First-principles data

| formula | functional | remark | result |
|---|---|---|---|
| adsorbed Ru monomer at a type-B step (triangular microfacet) on Mg(0001) | PBEsol | the same calculation in r2SCAN+rVV10 missed its lab check on barriers; the adatom is metastable, as it's lower once it enters or rearranges the surface; it may sink or react before it hops; functionals disagree on its spin | upper-terrace diffusion barrier (hopping) 0.060 eV; energy barrier for hops parallel to the step, at its lower edge 0.199 eV; downhill exchange barrier at the step, from the upper edge 0.060 eV; Schwoebel barrier for exchange at the step edge (descent saddle less terrace saddle) 0.000 eV |
| a single Mn adatom at a B step (with a triangular microfacet) of Re(0001) | PBEsol | the same calculation in r2SCAN+rVV10 missed its lab check on barriers | upper-terrace diffusion barrier (hopping) 0.081 eV; energy barrier for hops parallel to the step, at its lower edge 0.180 eV; descent saddle-point energy for the hop mechanism, relative to the upper-edge adsorption site 0.436 eV; saddle-point energy for hopping down the step relative to the terrace-diffusion saddle point 0.556 eV |
| a single Ti adatom at an A step (with a square microfacet) of Hf(0001) | RPBE | the same calculation in r2SCAN+rVV10 missed its lab check on barriers; the slab's magnetism may be an artefact | upper-terrace diffusion barrier (hopping) 0.100 eV; energy barrier for hops parallel to the step, at its lower edge 0.470 eV; descent saddle-point energy for the hop mechanism, relative to the upper-edge adsorption site 1.321 eV; saddle-point energy for hopping down the step relative to the terrace-diffusion saddle point 1.222 eV; downhill exchange barrier at the step, from the upper edge 0.769 eV; Schwoebel barrier for exchange at the step edge (descent saddle less terrace saddle) 0.669 eV |
| single bismuth adatom at a close-packed step of Au(100) | PBEsol | the same calculation in r2SCAN+rVV10 missed its lab check on barriers | upper-terrace diffusion barrier (hopping) 0.845 eV; energy barrier for hops parallel to the step, at its lower edge 0.412 eV; descent saddle-point energy for the hop mechanism, relative to the upper-edge adsorption site 1.148 eV; saddle-point energy for hopping down the step relative to the terrace-diffusion saddle point 0.249 eV; downhill exchange barrier at the step, from the upper edge 0.869 eV; Schwoebel barrier for exchange at the step edge (descent saddle less terrace saddle) -0.031 eV |
| single iridium adatom at a close-packed step of V(110) | PBEsol | the same calculation in r2SCAN+rVV10 missed its lab check on barriers | upper-terrace diffusion barrier (hopping) 0.438 eV; energy barrier for hops parallel to the step, at its lower edge 0.472 eV; descent saddle-point energy for the hop mechanism, relative to the upper-edge adsorption site 1.722 eV; saddle-point energy for hopping down the step relative to the terrace-diffusion saddle point 1.411 eV; downhill exchange barrier at the step, from the upper edge 0.313 eV; Schwoebel barrier for exchange at the step edge (descent saddle less terrace saddle) 0.003 eV |
| a single Mn adatom at a close-packed step of Ir(100) | r2SCAN+rVV10 | this method missed its lab check on barriers | upper-terrace diffusion barrier (hopping) 0.745 eV; energy barrier for hops parallel to the step, at its lower edge 0.561 eV; descent saddle-point energy for the hop mechanism, relative to the upper-edge adsorption site 1.110 eV; saddle-point energy for hopping down the step relative to the terrace-diffusion saddle point 0.428 eV |